adsorbate-free monoclinic HfO2(-111) surface, ordered monolayer of the carboxylic acid C12H22O2 (R-COOH → RCOO* + H*, R = undec-10-enyl, H* on a surface anion), 4.58 × 10¹⁴ molecules/cm², 2 per cell by rev-vdW-DF2 (remark: not checked against measurements) -> per-molecule reaction energy ΔEr (from the uncoated surface and gaseous reactant, ΔEr < 0 favorable) -2.80 eV, energy change per unit area on reaction of the gas with the uncoated surface (negative if energy is released) -12.8 eV/nm²
InGaZnO4 in a low-density amorphous state at 5.24 g/cm³, H atom (neighbours Zn at 1.66 Å (which has 3 O), In at 1.97 Å (4 O); nearest O at 2.55 and 2.59 Å) at an O vacancy holding one H (charge 0; as H on metal; the missing O was bonded to 1 Ga and 2 Zn; nearest metals Ga at 1.7 Å, Zn at 1.8 Å, Zn at 1.8 Å, In at 3.1 Å and Zn at 3.5 Å) by HSE06 on r2SCAN geometries (remark: not checked against measurements; a learned potential made the glass; it may ionize in a larger cell; this form is never the stable one in HSE06) -> ¹H isotropic hyperfine parameter a 90 MHz, weakest principal hyperfine coupling to the hydrogen-1 nucleus 83.0 MHz, second-strongest principal hyperfine coupling to the hydrogen-1 nucleus 83.0 MHz, strongest principal hyperfine coupling to the hydrogen-1 nucleus 104 MHz